Calculated properties

Formula; System; Method; Result
metathesis reaction GeH4 + BCl3 → GeH3Cl + BHCl2 in the gas phase; -; ωB97X-D3(BJ); "distance between the newly bonded Ge and Cl atoms in the first product 2.15 Å; Mayer bond index for the Ge-Cl bond formed in the first product 1.01; Hirshfeld charge q(Ge) in the first product 0.33 e; r(B–H) for the bond formed in the second product 1.19 Å; B–H Mayer bond order in the second product (new bond) 0.98; Hirshfeld charge of the boron atom in the second product 0.16 e"
the first transition state in the aqueous cleavage of the Ge-Cl bond of Ge(OH)3-Cl by HCl; "3 further explicit waters, etchant at 1 mol/L, its parts already together, associative path; at this point: Ge-Cl forms"; B3LYP-D4/C-PCM; "d(Ge–Cl) for the bond to the leaving group 2.197 Å; imaginary frequency (absolute value) 54 cm-1; Ge···Cl distance for the bond being formed 2.754 Å; ∠(forming bond, bond to LG) 178 °"
the transition state of the gas-phase ligand exchange GeCl3CH2CH3 + Zn(C2H5)2 → GeCl2(CH2CH3)2 + Zn(C2H5)Cl; singlet path; ωB97X-D3(BJ); "Ge-Cl distance (breaking bond) 2.24 Å; Ge–Cl Mayer BO (bond being broken) 0.79; Zn-C distance (breaking bond) 2.14 Å; Zn–C Mayer BO (bond being broken) 0.51; incipient Ge–C bond distance 2.33 Å; Mayer bond order (MBO) of the Ge–C bond being formed 0.50"